We ran r²SCAN on AlB3P2Bi2 (space group Cmm2) and found that its formation energy per atom is 0.37 eV/atom.

We ran LDA on BiTe4Tl3 (space group #139) and found that its formation energy per atom is -0.19 eV/atom.

When F2HNa3 (space group #71) is calculated with PBEsol, the formation energy per atom is -1.88 eV/atom.

When AlBaInO4 (space group #173) is calculated with LDA (remark: doubtful: it includes the strain energy of another functional's geometry), the formation energy per atom is -2.71 eV/atom.

We ran r2SCAN+rVV10 on NbSi (space group P213) (remark: doubtful: it includes the strain energy of another functional's geometry) and found that its formation energy per atom is -0.48 eV/atom.

When BaN2V (space group #129) is calculated with SevenNet-0 (machine-learned potential), the formation energy per atom is -1.03 eV/atom.

When MoSi4Zr5 (space group #83) is calculated with vdW-DF3-opt1, the formation energy per atom is -0.85 eV/atom.

When Co3InN (space group #221) is calculated with PBEsol, the formation energy per atom is -0.13 eV/atom.

When Nb3ZrTi2N6 (space group P4/mmm) is calculated with PET-OMat-S (machine-learned potential), the formation energy per atom is -1.33 eV/atom.

We ran r²SCAN on AuCu3N (space group #221) and found that its formation energy per atom is 0.15 eV/atom.

We ran optB88-vdW on HfZrTiTe6 (space group R3) and found that its formation energy per atom is -0.86 eV/atom.

When GaNi4Ta (space group #216) is calculated with PBEsol, the formation energy per atom is -0.27 eV/atom.

We ran TM on ordered ZrVSi0.25Ge0.75 (space group #107) (remark: doubtful: it includes the strain energy of another functional's geometry) and found that its formation energy per atom is -0.83 eV/atom.

When Mo2RuNi (space group Pmm2) is calculated with r²SCAN, the formation energy per atom is 0.06 eV/atom.

We ran PBEsol on Al4PtRh2 (space group #65) and found that its formation energy per atom is -0.95 eV/atom.

When MgMn4Sn (space group #216) is calculated with SevenNet-0 (machine-learned potential), the formation energy per atom is 0.17 eV/atom.

We ran PBEsol on Pb3S3TeZn (space group #6) and found that its formation energy per atom is -0.40 eV/atom.

When CCdZr3 (space group #221) is calculated with PBEsol, the formation energy per atom is -0.50 eV/atom.

We ran r²SCAN on ordered Mg0.2Zn0.8Se0.8Te0.2 (space group #8) and found that its formation energy per atom is -0.90 eV/atom.

When C3Ge3Sn2 (space group #42) is calculated with r²SCAN, the formation energy per atom is 0.65 eV/atom.

We ran HSE06 on GeMgO4Zn2 (space group #25) and found that its formation energy per atom is -1.61 eV/atom.

When CaSbSc (space group #139) is calculated with r²SCAN, the formation energy per atom is -0.97 eV/atom.

When Mg2Sc2N2SO (space group I4/mmm) is calculated with MACE-MPA-0 (machine-learned potential), the formation energy per atom is -1.76 eV/atom.

When Al3As3S2SeSi3 (space group #157) is calculated with rev-vdW-DF2, the formation energy per atom is -0.51 eV/atom.

When YSbS3 (space group P21/m) is calculated with PBEsol, the formation energy per atom is -1.21 eV/atom.

We ran r²SCAN on Cu6IrPt (space group #123) and found that its formation energy per atom is -0.02 eV/atom.

We ran HSE06 on Fe2GaNi (space group #216) and found that its formation energy per atom is -0.18 eV/atom.

When ordered Ba0.5Sr0.5In2O4 (space group #6) is calculated with r2SCAN+D3(BJ) (remark: doubtful: it includes the strain energy of another functional's geometry), the formation energy per atom is -2.21 eV/atom.

When MgS3Se3Zn5 (space group #156) is calculated with r2SCAN+D3(BJ)-ATM (remark: doubtful: it includes the strain energy of another functional's geometry), the formation energy per atom is -1.03 eV/atom.

When Hg7SeTe6 (space group R3m) is calculated with PET-OMAD-S (machine-learned potential), the formation energy per atom is -0.14 eV/atom.

We ran HSE06 on Rh2SrZr (space group #123) and found that its formation energy per atom is -0.70 eV/atom.

We ran SevenNet-l3i5 (machine-learned potential) on Cd2SnSiBi4 (space group I-4) and found that its formation energy per atom is 0.15 eV/atom.